Simulation summary

Compound  Symmetry  Case  Functional  Remark  Result
trigonal La2GeCl2  P-3m1, #164  temperature: 900, bands: hse06, carriers: electrons, doping: 19  AMSET without the carriers' screening of phonons (r2SCAN's bands fitted to HSE06's, with spin-orbit coupling)  -  S (AMSET, ne = 10¹⁹ cm⁻³, T = 900 K) -417 uV/K; (S²σ)_max (n-type, T = 900 K, AMSET) 16.0 μW/(cm K²); AMSET power factor at 900 K and optimal electron doping along the most favourable axis 20.5 μW/(cm K²); best-to-worst-axis S²σ ratio at 900 K from AMSET, at the electron concentration that maximizes the best-axis S²σ 3.2; peak dimensionless figure of merit for electron carriers at 900 K with an assumed phonon thermal conductivity κph 0.85
orthorhombic LiNb2O5  Cmcm, #63  -  Meep, on r2SCAN  -  WGP extinction ratio at 365 nm 0.1 dB; transmission of the wire grid at 365 nm 96 %
ErNi2Ge2  I4/mmm  (104) surface, no spin  r2SCAN  -  γ_surf 1.33 J m-2
orthorhombic CdBeS2  Pna2_1, #33  -  HSE06, on the structure from r2SCAN  -  electronic contribution to the relative permittivity at the HSE06 level 5.15
orthorhombic MnFe14Al(001) surface  Cmmm, #65  -  r2SCAN  -  γ_surf 2.22 J m-2
orthorhombic Y2MgIr2  Immm, #71  -  r2SCAN  -  transport spin polarisation Pt (negative for minority spin) 0.00 %; lowest Drude plasma frequency in any crystal direction 3.03 eV; largest principal value of the plasma frequency tensor 4.02 eV; ρλ 19.2 10⁻¹⁶ Ω m²; resistivity × electron MFP, best axis 14.7 10⁻¹⁶ Ω m²; ρ0λ along the worst transport axis 28.3 10⁻¹⁶ Ω m²
orthorhombic Y3Si4  Cmcm, #63  -  r2SCAN+rVV10  -  ρ_calc 4.40 g/cm^3; formation energy with respect to competing phases 43 meV per atom; atomisation energy per atom 5.40 eV/atom; density of states at the Fermi level 0.29 per eV per atom
trigonal Sr6RhPt  P-31c, #163  wavelength: 633, thickness: 10  r2SCAN  -  minimum principal-axis plasma energy ħω_p,min 1.90 eV; principal plasma energy ratio ħω_p,mid/ħω_p,max 0.87; reflectance at 633 nm 57 %; −ε1/ε2 at 633 nm 0.63; CIE 1976 lightness (L*) 77; a* 4
orthorhombic AuGa  Pnma, #62  -  r2SCAN, intrinsic part, bands filled at 300 K  -  σSH (r2SCAN, spin ∥ spin current) 106 ħ/e S/cm; spin Hall conductivity (r2SCAN) 207 ħ/e S/cm
monoclinic lanthanum sulfide  P2_1/m, #11  -  r2SCAN  -  maximum directional lattice thermal conductivity at 300 K from the Boltzmann transport equation with r2SCAN 2.96 W m-1 K-1
tetragonal Fe2CoB2(211) surface  P4/mbm, #127  -  r2SCAN  -  γ_surf 2.67 J m-2
orthorhombic MnFeP2  Pmc2_1, #26  -  r2SCAN  -  G 128 GPa; E-modulus 298 GPa
rhombohedral As2Te2Se  R-3m, #166  -  r2SCAN+D4  -  net magnetization 0.00 μ_B/atom
cubic Ti2Rh6H  Fm-3m, #225  -  PBEsol  -  electrical resistivity of a square nanowire 8 nm wide at 300 K 18.1 μΩ-cm
Ni2ZnAl  Fm-3m  -  r2SCAN  -  E_f -0.46 eV/atom
tetragonal Ca5Ge3F  I4/mcm, #140  -  r2SCAN  without scattering by electrons or spins; metallic, and in good metals electrons carry most of the heat; the lattice part leaves out scattering by electrons, so may be too high  κL along a at 300 K (BTE, r2SCAN) 2.46 W m-1 K-1; κ_lat,b (300 K, BTE, r2SCAN) 2.46 W m-1 K-1; lattice thermal conductivity along the c axis at 300 K (BTE, r2SCAN) 2.29 W m-1 K-1; r2SCAN-BTE orientationally averaged lattice thermal conductivity at 300 K in the isotopically pure limit 2.45 W m-1 K-1; maximum directional lattice thermal conductivity at 300 K from the Boltzmann transport equation with r2SCAN 2.46 W m-1 K-1
tetragonal Au4Cd  I4/m, #87  -  r2SCAN  -  net magnetization 0.00 μ_B/atom
monoclinic Sr2Si3O8  P2_1/c, #14  -  r2SCAN0  without LO-TO splitting  top zone-centre optical mode 1204 cm^-1
hexagonal ScInO3  P6_3cm, #185  temperature: 300  Boltzmann equation in the hybrid HSE06  -  orientationally averaged κph at T = 300 K from the BTE with HSE06 force constants 2.51 W m-1 K-1; min. principal κL (300 K, BTE, HSE06) 2.07 W m-1 K-1; ratio of maximum to minimum directional lattice thermal conductivity at 300 K from the Boltzmann transport equation with HSE06 1.64; mode-averaged relative phonon linewidth ⟨Γ/ω⟩ (HSE06 + BTE, 300 K) 5.66 %; relative weight of the Wigner coherence term in κ_lat at 300 K (BTE with the HSE06 hybrid functional) 27.99 %
tetragonal CaCu2Si2  I4/mmm, #139  -  PBEsol  -  ρ_calc 4.71 g/cm^3; formation energy with respect to competing phases -49 meV per atom; density of states at the Fermi level 0.30 per eV per atom
tetragonal Ra4OF6  P4_2/nmc, #137  -  r2SCAN  -  ρ_calc 6.60 g/cm^3; formation energy with respect to competing phases 27 meV per atom; atomisation energy per atom 5.03 eV/atom
Heusler Ni2NbGa(311) surface  -  NM calculation  r2SCAN  -  work function Φ 4.46 eV
BiBO3  P21/c  -  HSE06  -  theoretical min. direct gap 4.43 eV; bandgap calculated with spin–orbit coupling (SOC) 3.95 eV
monoclinic La2ZnIrO6  P2_1/c, #14  gap: own  Meep, on r2SCAN  -  two-pitch best-focus delta of the mask 11.5 nm; contrast of the reticle's dense line/space pattern 99.9 %
NbTe3  Cmcm  -  Ziman's formula (on r2SCAN's electron-phonon coupling, with PBEsol's spin-orbit correction)  -  d ln ρe-ph/dT at T = 300 K (r2SCAN, SOC-corrected where applicable) 0.351 % per K
rhombohedral Bi2CuFeO6  R3, #146  -  r2SCAN+U  -  r2SCAN+U BTE phonon MFP at 50% thermal conductivity accumulation at 300 K 45.6 nm; 4-phonon to total scattering rate ratio τ_4ph⁻¹/τ_tot⁻¹ for heat-carrying modes (phonon BTE, r2SCAN+U, 300 K) 9.3 %
Nb6Si5  Ibam  -  r2SCAN  -  average volume per atom 15.7 Å3/atom
cubic In3Se4  P-43m, #215  -  r2SCAN+rVV10  -  width of the transparency window above the lowest plasmon 0.50 eV; hyperbolic bandwidth 0.00 eV; CIE 1976 a,b chroma 16; CIE 1976 lightness (L*) 47; a* -1; colour coordinate b* -16
half-Heusler MgCuSb  F-43m, #216  -  r2SCAN  -  net magnetization 0.00 μ_B/atom
Na4GaAl2Ge3O12Br  Cc  -  HSE06  -  theoretical min. direct gap 5.27 eV
monoclinic magnesium gallate  P2_1/c, #14  -  r2SCANh  -  E_f -2.29 eV/atom
CsCl-type CaPd  Pm-3m  (110) surface  r2SCAN  -  work function Φ 3.10 eV